{"formula": "amorphous In-Zn oxide (In:Zn = 5:1)", "case": "In atom (with a share of the trapped electrons; neighbours O at 2.05, 2.06 and 2.19 Å; nearest metal In at 2.82 Å; 2.88 Å from the defect) at an O vacancy holding one H (charge -1; as H on metal; the missing O was bonded to 3 In; nearest metals In at 1.7 Å, In at 2.0 Å, In at 2.3 Å, In at 2.9 Å and Zn at 3.4 Å)", "xc": "HSE06 on r2SCAN geometries", "remark": "such values missed their lab check, which had only other elements; a learned potential made the glass; the structure isn't a minimum in HSE06; it may ionize in a larger cell; metals trap two of the electrons, and in HSE06 such forms are almost never as stable as charge +1; the sign means little, as η is near 1", "quadrupole coupling C_Q of ¹¹⁵In [MHz]": 313, "field-gradient asymmetry η": 0.95}
{"formula": "amorphous In-Zn mixed oxide with a molar In-to-Zn ratio of 1:1", "case": "In atom (bonded to 4 O and 1 H; to 5 O without the defect; 1.82 Å from the defect) at an O vacancy holding one H (charge +1; as H on metal; the missing O was bonded to 1 In and 2 Zn; nearest metals Zn at 1.8 Å, In at 2.1 Å, Zn at 2.4 Å, Zn at 3.4 Å and Zn at 3.5 Å)", "xc": "HSE06 on r2SCAN geometries", "remark": "such values missed their lab check, which had only other elements; a learned potential made the glass; the structure isn't a minimum in HSE06", "quadrupole coupling C_Q of ¹¹⁵In [MHz]": 292}
{"formula": "a-InGaZnO (In:Ga:Zn = 3:2:1)", "case": "In atom (bonded to 6 O at 2.10 to 2.34 Å), defect-free, quenched sample 8", "xc": "HSE06 on r2SCAN geometries", "remark": "such values missed their lab check, which had only other elements; a learned potential made the glass", "quadrupole coupling C_Q of ¹¹⁵In [MHz]": 190}
{"formula": "amorphous In-Ga mixed oxide with a molar In-to-Ga ratio of 2:1", "case": "In atom (bonded to 6 O; 2.55 Å from the defect) at interstitial H (charge +1; as a hydroxyl; nearest metals In at 2.3 Å, In at 2.5 Å, In at 2.8 Å, In at 2.8 Å and In at 2.8 Å)", "xc": "HSE06 on r2SCAN geometries", "remark": "such values missed their lab check, which had only other elements; a learned potential made the glass", "quadrupole coupling C_Q of ¹¹⁵In [MHz]": 243}
{"formula": "amorphous In-Zn oxide (In:Zn = 2:1)", "case": "In atom (bonded to 4 O; 3.47 Å from the defect) at interstitial H (charge -1; as H on metal; nearest metals In at 1.8 Å, In at 1.8 Å, In at 3.2 Å, In at 3.5 Å and In at 3.6 Å)", "xc": "r2SCAN", "remark": "such values missed their lab check, which had only other elements; a learned potential made the glass; usually not the lowest form at this charge; includes a lasting rearrangement of the glass", "quadrupole coupling C_Q of ¹¹⁵In [MHz]": 237, "field-gradient asymmetry η": 0.62}
{"formula": "amorphous-phase In2O3", "case": "In atom (with a share of the trapped electrons; neighbours O at 2.04, 2.07, 2.09 and 2.12 Å; nearest metal In at 3.14 Å; 5.09 Å from the defect) at interstitial H (charge -1; as a hydroxyl; nearest metals In at 2.5 Å, In at 2.7 Å, In at 2.9 Å, In at 2.9 Å and In at 3.1 Å)", "xc": "LAK on r2SCAN geometries", "remark": "such values missed their lab check, which had only other elements; a learned potential made the glass; the structure isn't a minimum in HSE06; it may ionize in a larger cell; metals trap two of the electrons, and in HSE06 such forms are almost never as stable as charge +1; the sign means little, as η is near 1", "quadrupole coupling C_Q of ¹¹⁵In [MHz]": -135, "field-gradient asymmetry η": 0.83}
{"formula": "a-InGaZnO (In:Ga:Zn = 1:4:1)", "case": "In atom (bonded to 4 O at 2.04 to 2.14 Å), defect-free, quenched sample 8", "xc": "HSE06 on r2SCAN geometries", "remark": "such values missed their lab check, which had only other elements; a learned potential made the glass", "quadrupole coupling C_Q of ¹¹⁵In [MHz]": -219}
{"formula": "a-InGaZnO (In:Ga:Zn = 2:3:1)", "case": "In atom (bonded to 5 O; 3.87 Å from the defect) at interstitial H (charge -1; as H on metal; nearest metals Zn at 1.6 Å, Ga at 1.7 Å, Ga at 3.2 Å, Ga at 3.5 Å and Zn at 3.6 Å)", "xc": "r2SCAN", "remark": "such values missed their lab check, which had only other elements; a learned potential made the glass; usually not the lowest form at this charge", "quadrupole coupling C_Q of ¹¹⁵In [MHz]": 134, "field-gradient asymmetry η": 0.58}
{"formula": "a-InGaZnO (In:Ga:Zn = 4:1:1)", "case": "In atom (bonded to 6 O; to 5 O without the defect; 2.66 Å from the defect) at an O vacancy (charge +2; the missing O was bonded to 2 In and 1 Ga; nearest metals In at 2.0 Å, Ga at 2.1 Å, In at 2.7 Å, Zn at 3.1 Å and Ga at 3.1 Å)", "xc": "r2SCAN", "remark": "such values missed their lab check, which had only other elements; a learned potential made the glass", "quadrupole coupling C_Q of ¹¹⁵In [MHz]": -266, "field-gradient asymmetry η": 0.44}
{"formula": "amorphous In-Ga mixed oxide with a molar In-to-Ga ratio of 3:1", "case": "In atom (bonded to 6 O at 2.12 to 2.39 Å), defect-free, quenched sample 5", "xc": "HSE06 on r2SCAN geometries", "remark": "such values missed their lab check, which had only other elements; a learned potential made the glass; the sign means little, as η is near 1", "quadrupole coupling C_Q of ¹¹⁵In [MHz]": 207}
{"formula": "amorphous In-Ga mixed oxide with a molar In-to-Ga ratio of 1:1", "case": "In atom (neighbours O at 2.05, 2.10, 2.14 and 2.35 Å; H at 1.80 Å; nearest metal Ga at 3.15 Å; 1.8 Å from the defect) at interstitial H (charge -1; as H on metal; nearest metals In at 1.8 Å, In at 2.0 Å, Ga at 3.1 Å, Ga at 3.5 Å and Ga at 3.7 Å)", "xc": "HSE06 on r2SCAN geometries", "remark": "such values missed their lab check, which had only other elements; a learned potential made the glass; usually not the lowest form at this charge", "quadrupole coupling C_Q of ¹¹⁵In [MHz]": 191, "field-gradient asymmetry η": 0.43}
{"formula": "amorphous In-Zn mixed oxide with a molar In-to-Zn ratio of 1:3", "case": "In atom (bonded to 5 O; 3.37 Å from the defect) at an O vacancy holding two H (charge 0; as two H on metals; the missing O was bonded to 4 Zn; nearest metals Zn at 1.7 Å, Zn at 2.0 Å, Zn at 2.5 Å, Zn at 3.1 Å and Zn at 3.4 Å)", "xc": "HSE06 on r2SCAN geometries", "remark": "such values missed their lab check, which had only other elements; a learned potential made the glass; includes a lasting rearrangement of the glass", "quadrupole coupling C_Q of ¹¹⁵In [MHz]": -256}